Relaxed structures from a DFT study of NiCp adsorbed on Ni/Si-terminated NiSi(111) precovered with 10.4 O per nm²

They can include metastable forms and reference structures, such as a clean host or a free molecule. Learned potentials proposed many of the starting structures, and made any amorphous part.

A slab (C5H5Ni43O12Si48), relaxed in rev-vdW-DF2 with the first 51 atoms held:
113
Lattice="12.2077 0 0 -3.6401 9.4845 0 0 0 25" pbc="T T F"
Si 10.925 0.632 6
Si 5.643 3.794 6
Si 0.36 6.955 6
Ni 10.224 2.833 6.214
Ni 4.942 5.995 6.214
Ni -0.341 9.156 6.214
Si 5.426 0.475 6.349
Si 0.144 3.637 6.349
Si 7.069 6.798 6.349
Si 1.746 1.488 6.425
Si 8.671 4.65 6.425
Si 3.389 7.811 6.425
Ni 3.874 2.291 6.56
Ni -1.409 5.453 6.56
Ni 5.516 8.614 6.56
Si 8.455 1.331 6.774
Si 3.172 4.492 6.774
Si -2.11 7.654 6.774
Ni 6.365 2.25 7.511
Ni 1.083 5.412 7.511
Ni 8.008 8.573 7.511
Ni -0.119 1.743 7.78
Ni 6.806 4.905 7.78
Ni 1.523 8.066 7.78
Si 9.998 2.662 8.517
Si 4.716 5.824 8.517
Si -0.567 8.985 8.517
Ni 2.372 1.702 8.731
Ni 9.297 4.863 8.731
Ni 4.015 8.025 8.731
Si 6.102 0.357 8.942
Si 4.499 2.505 8.866
Si 0.82 3.518 8.942
Si -0.783 5.667 8.866
Si 7.745 6.68 8.942
Si 6.142 8.828 8.866
Ni 8.229 1.16 9.077
Ni 2.947 4.321 9.077
Ni -2.336 7.483 9.077
Si 0.603 0.2 9.291
Si 7.528 3.361 9.291
Si 2.246 6.522 9.291
Ni 10.721 1.119 10.028
Ni 5.438 4.28 10.028
Ni 0.156 7.441 10.028
Ni 4.236 0.612 10.296
Ni -1.046 3.773 10.296
Ni 5.879 6.934 10.296
Si 2.147 1.531 11.033
Si 9.072 4.692 11.033
Si 3.789 7.854 11.033
Ni 1.379 3.74 11.166
Ni 8.37 6.838 11.155
Ni 6.726 0.579 11.35
Si 8.866 1.371 11.449
Si 5.157 2.394 11.36
Si 6.907 8.624 11.406
Ni 7.316 3.183 11.525
Si 3.506 4.559 11.461
Si -0.107 5.474 11.525
Si -1.755 7.623 11.513
Ni -3.226 9.465 11.511
Ni 2.03 6.345 11.578
Si -0.194 2.211 11.863
Si 1.325 8.626 11.89
Si 6.551 5.425 11.99
Ni 9.94 3.129 12.38
Ni -0.796 9.431 12.434
Ni 4.451 6.331 12.529
Ni 5.037 8.813 12.7
Ni 3.001 2.724 12.798
Ni -2.022 5.712 12.895
Ni 10.737 0.728 13.131
Ni 5.189 3.861 13.087
Ni 0.205 7.096 13.117
Ni 4.936 1.118 13.157
Ni 8.681 7.885 13.473
Si 7 0.449 13.732
Si 8.043 5.799 13.789
Si 2.486 6.691 13.893
Si 1.114 2.688 13.995
Si 9.508 2.132 14.287
Si 6.643 8.282 14.334
O 7.815 1.935 14.478
Si 2.415 0.325 14.577
Si 6.66 3.372 14.641
Si 3.505 3.962 14.635
O 0.232 3.853 14.73
Si -1.333 4.397 14.733
Si -1.385 7.017 14.713
Ni 1.636 8.662 14.716
O 7.657 4.668 14.98
O 2.749 5.408 14.961
Ni 4.019 8.155 14.951
O 1.258 1.412 15.065
O 3.957 0.795 15.207
O 10.005 3.155 15.48
O -1.558 8.451 15.527
O 5.787 8.021 15.671
O -1.343 5.733 15.772
O 6.084 2.667 16.026
O 3.61 3.18 16.138
Si 4.658 1.903 16.281
H 0.98 7.968 16.795
C 1.795 8.707 16.817
H 3.475 7.279 16.983
C 3.149 8.327 17
C 5.219 0.565 17.549
C 3.831 9.374 17.741
H 4.896 9.363 17.963
C 6.587 0.859 18.091
H 4.453 0.425 18.336
H 6.832 1.773 18.629

A slab (C5H5Ni43O12Si48, net moment 1 μB), relaxed in rev-vdW-DF2 with the first 51 atoms held:
113
Lattice="12.2077 0 0 -3.6401 9.4845 0 0 0 25" pbc="T T F"
Si 10.925 0.632 6
Si 5.643 3.794 6
Si 0.36 6.955 6
Ni 10.224 2.833 6.214
Ni 4.942 5.995 6.214
Ni -0.341 9.156 6.214
Si 5.426 0.475 6.349
Si 0.144 3.637 6.349
Si 7.069 6.798 6.349
Si 1.746 1.488 6.425
Si 8.671 4.65 6.425
Si 3.389 7.811 6.425
Ni 3.874 2.291 6.56
Ni -1.409 5.453 6.56
Ni 5.516 8.614 6.56
Si 8.455 1.331 6.774
Si 3.172 4.492 6.774
Si -2.11 7.654 6.774
Ni 6.365 2.25 7.511
Ni 1.083 5.412 7.511
Ni 8.008 8.573 7.511
Ni -0.119 1.743 7.78
Ni 6.806 4.905 7.78
Ni 1.523 8.066 7.78
Si 9.998 2.662 8.517
Si 4.716 5.824 8.517
Si -0.567 8.985 8.517
Ni 2.372 1.702 8.731
Ni 9.297 4.863 8.731
Ni 4.015 8.025 8.731
Si 6.102 0.357 8.942
Si 4.499 2.505 8.866
Si 0.82 3.518 8.942
Si -0.783 5.667 8.866
Si 7.745 6.68 8.942
Si 6.142 8.828 8.866
Ni 8.229 1.16 9.077
Ni 2.947 4.321 9.077
Ni -2.336 7.483 9.077
Si 0.603 0.2 9.291
Si 7.528 3.361 9.291
Si 2.246 6.522 9.291
Ni 10.721 1.119 10.028
Ni 5.438 4.28 10.028
Ni 0.156 7.441 10.028
Ni 4.236 0.612 10.296
Ni -1.046 3.773 10.296
Ni 5.879 6.934 10.296
Si 2.147 1.531 11.033
Si 9.072 4.692 11.033
Si 3.789 7.854 11.033
Ni 6.736 0.542 11.269
Si 8.838 1.378 11.344
Si 5.206 2.385 11.271
Ni 1.382 3.759 11.282
Si 3.533 4.594 11.342
Ni 8.37 6.872 11.404
Ni 7.349 3.163 11.516
Si -0.144 5.464 11.46
Si 6.872 8.683 11.526
Ni -3.208 9.479 11.547
Ni 2.041 6.351 11.583
Si -1.726 7.698 11.597
Si -0.318 2.184 11.763
Si 6.643 5.439 11.833
Si 1.309 8.664 11.907
Ni 9.83 3.108 12.484
Ni 4.514 6.349 12.49
Ni 2.82 0.059 12.676
Ni 3.154 2.706 12.666
Ni 5.259 4.019 12.792
Ni -2.002 5.689 12.944
Ni 0.076 7.089 12.918
Ni 5.008 8.847 12.905
Ni 5 1.279 13.173
Si 1.687 3.961 13.605
Si 6.816 0.346 13.67
Si 9.457 1.24 13.773
Si 8.137 6.051 13.841
Si 2.563 6.816 13.787
Ni 7.377 9.111 13.769
Ni -0.63 1.965 13.946
Ni 1.292 8.602 14.362
O 0.32 3.769 14.533
Si 5.418 7.054 14.464
Si 8.98 3.571 14.555
O 2.575 5.186 14.597
O 7.126 7.195 14.613
Si 1.688 0.112 14.732
Si 3.613 2.029 14.73
Si 4.302 4.593 14.693
O 7.765 4.665 14.739
Si -0.978 4.838 14.812
O 0.121 0.51 14.917
O 8.495 2.012 14.956
Si -0.469 7.336 15.022
Ni 3.66 8.329 15.266
O 5.109 5.758 15.518
O -1.796 8.144 15.542
O 2.58 1.177 15.679
O 4.15 3.284 15.701
O 10.168 3.901 15.669
O -0.367 5.941 15.901
H 6.517 1.464 16.579
C 6.71 0.412 16.777
C 2.085 8.851 16.777
H 1.008 9.015 16.831
H 8.91 0.388 17.136
C 2.778 7.614 17.065
C 4.331 9.33 17.066
H 2.313 6.634 17.157
C 4.153 7.915 17.259
H 4.924 7.202 17.533

A slab (C5H5Ni43O12Si48), relaxed in rev-vdW-DF2 with the first 51 atoms held:
113
Lattice="12.2077 0 0 -3.6401 9.4845 0 0 0 25" pbc="T T F"
Si 10.925 0.632 6
Si 5.643 3.794 6
Si 0.36 6.955 6
Ni 10.224 2.833 6.214
Ni 4.942 5.995 6.214
Ni -0.341 9.156 6.214
Si 5.426 0.475 6.349
Si 0.144 3.637 6.349
Si 7.069 6.798 6.349
Si 1.746 1.488 6.425
Si 8.671 4.65 6.425
Si 3.389 7.811 6.425
Ni 3.874 2.291 6.56
Ni -1.409 5.453 6.56
Ni 5.516 8.614 6.56
Si 8.455 1.331 6.774
Si 3.172 4.492 6.774
Si -2.11 7.654 6.774
Ni 6.365 2.25 7.511
Ni 1.083 5.412 7.511
Ni 8.008 8.573 7.511
Ni -0.119 1.743 7.78
Ni 6.806 4.905 7.78
Ni 1.523 8.066 7.78
Si 9.998 2.662 8.517
Si 4.716 5.824 8.517
Si -0.567 8.985 8.517
Ni 2.372 1.702 8.731
Ni 9.297 4.863 8.731
Ni 4.015 8.025 8.731
Si 6.102 0.357 8.942
Si 4.499 2.505 8.866
Si 0.82 3.518 8.942
Si -0.783 5.667 8.866
Si 7.745 6.68 8.942
Si 6.142 8.828 8.866
Ni 8.229 1.16 9.077
Ni 2.947 4.321 9.077
Ni -2.336 7.483 9.077
Si 0.603 0.2 9.291
Si 7.528 3.361 9.291
Si 2.246 6.522 9.291
Ni 10.721 1.119 10.028
Ni 5.438 4.28 10.028
Ni 0.156 7.441 10.028
Ni 4.236 0.612 10.296
Ni -1.046 3.773 10.296
Ni 5.879 6.934 10.296
Si 2.147 1.531 11.033
Si 9.072 4.692 11.033
Si 3.789 7.854 11.033
Ni 6.734 0.535 11.13
Ni 1.403 3.717 11.333
Ni 8.333 6.889 11.296
Si -0.093 5.539 11.422
Si -1.732 7.689 11.438
Si 8.864 1.251 11.546
Si 5.232 2.276 11.46
Ni 7.351 3.115 11.518
Si 3.556 4.409 11.48
Si 6.89 8.69 11.53
Ni 2.077 6.305 11.576
Ni -3.204 9.474 11.555
Si 1.355 8.554 11.688
Si 6.692 5.394 11.796
Si -0.339 2.161 11.861
Ni 9.829 3.095 12.405
Ni 4.548 6.218 12.355
Ni -0.774 9.424 12.638
Ni 5.041 8.725 12.743
Ni 3.35 2.477 12.795
Ni -2.003 5.758 12.767
Ni 5.413 3.965 13.024
Ni 0.696 5.652 13.607
Si 7.353 3.086 13.737
Si 1.528 3.462 13.736
Ni 6.658 6.917 13.67
Ni 7.269 9.419 13.698
Ni 1.081 8.175 13.814
Si 2.81 6.649 13.86
Si -0.909 7.336 13.883
Si -1.108 4.205 13.993
Ni -0.429 2.152 14.1
O 3.094 8.439 14.064
O 7.487 1.613 14.405
Si 8.617 5.685 14.398
Si 4.011 1.053 14.461
Si 1.659 0.035 14.681
O 8.22 4.071 14.705
Si 5.135 5.398 14.722
O 0.13 0.509 14.915
Si 6.875 0.281 15.057
O 3.63 6.004 15.164
O -1.792 7.944 15.171
Si 5.877 8.768 15.267
O 5.344 0.695 15.483
O 2.753 0.924 15.568
Ni 0.376 4.083 15.572
Si 7.02 6.585 15.939
O 4.456 9.252 16.027
O 8.589 6.148 16.057
O 5.911 5.391 16.232
O 6.62 8.037 16.589
H 1.94 5.979 17.066
H 2.644 3.375 17.195
C 1.63 3.767 17.239
C 1.253 5.145 17.174
H -0.775 6.131 17.212
C 0.438 2.988 17.348
C -0.173 5.225 17.253
H 0.387 1.903 17.398
H 10.479 3.613 17.432
C -0.68 3.89 17.361

A slab (Ni42O12Si48), relaxed in rev-vdW-DF2 with the first 51 atoms held:
102
Lattice="12.2077 0 0 -3.6401 9.4845 0 0 0 25" pbc="T T F"
Si 10.925 0.632 6
Si 5.643 3.794 6
Si 0.36 6.955 6
Ni 10.224 2.833 6.214
Ni 4.942 5.995 6.214
Ni -0.341 9.156 6.214
Si 5.426 0.475 6.349
Si 0.144 3.637 6.349
Si 7.069 6.798 6.349
Si 1.746 1.488 6.425
Si 8.671 4.65 6.425
Si 3.389 7.811 6.425
Ni 3.874 2.291 6.56
Ni -1.409 5.453 6.56
Ni 5.516 8.614 6.56
Si 8.455 1.331 6.774
Si 3.172 4.492 6.774
Si -2.11 7.654 6.774
Ni 6.365 2.25 7.511
Ni 1.083 5.412 7.511
Ni 8.008 8.573 7.511
Ni -0.119 1.743 7.78
Ni 6.806 4.905 7.78
Ni 1.523 8.066 7.78
Si 9.998 2.662 8.517
Si 4.716 5.824 8.517
Si -0.567 8.985 8.517
Ni 2.372 1.702 8.731
Ni 9.297 4.863 8.731
Ni 4.015 8.025 8.731
Si 6.102 0.357 8.942
Si 4.499 2.505 8.866
Si 0.82 3.518 8.942
Si -0.783 5.667 8.866
Si 7.745 6.68 8.942
Si 6.142 8.828 8.866
Ni 8.229 1.16 9.077
Ni 2.947 4.321 9.077
Ni -2.336 7.483 9.077
Si 0.603 0.2 9.291
Si 7.528 3.361 9.291
Si 2.246 6.522 9.291
Ni 10.721 1.119 10.028
Ni 5.438 4.28 10.028
Ni 0.156 7.441 10.028
Ni 4.236 0.612 10.296
Ni -1.046 3.773 10.296
Ni 5.879 6.934 10.296
Si 2.147 1.531 11.033
Si 9.072 4.692 11.033
Si 3.789 7.854 11.033
Ni 6.725 0.543 11.333
Si 5.186 2.37 11.349
Ni 1.393 3.746 11.278
Ni 8.368 6.88 11.336
Si 8.834 1.348 11.373
Si 3.554 4.578 11.364
Si -0.146 5.483 11.446
Ni 7.331 3.144 11.529
Ni 2.012 6.304 11.549
Si 6.896 8.7 11.496
Ni -3.199 9.477 11.522
Si -1.724 7.713 11.613
Si -0.317 2.182 11.767
Si 6.652 5.417 11.816
Si 1.304 8.668 11.892
Ni 9.809 3.087 12.504
Ni 4.478 6.364 12.525
Ni 2.893 0.08 12.655
Ni 3.185 2.688 12.694
Ni 5.258 4.075 12.893
Ni -2.017 5.68 12.872
Ni 5.067 8.86 12.89
Ni 0.036 7.079 12.974
Ni 5.2 1.401 13.351
Si 1.724 4.015 13.603
Si 2.415 6.892 13.691
Ni 7.485 9.152 13.747
Si 9.492 1.209 13.823
Si 8.172 5.917 13.796
Si 6.86 0.085 13.876
Ni -0.607 2.027 13.95
Si 5.616 7.204 14.292
Ni 1.262 8.673 14.267
O 0.324 3.855 14.483
Si 9.016 3.497 14.635
O 2.53 5.315 14.592
O 7.278 7.136 14.572
Si 4.278 4.963 14.732
Si 1.886 0.267 14.765
O 0.286 0.591 14.802
Si 3.785 2.284 14.814
O 7.78 4.58 14.755
Si -0.968 4.944 14.771
O 8.616 1.937 15.081
Si -0.321 7.484 15.21
O 4.914 6.293 15.522
O 2.692 1.417 15.687
O 4.214 3.631 15.72
O 10.225 3.967 15.651
O -1.642 8.336 15.656
O -0.38 6.004 15.911
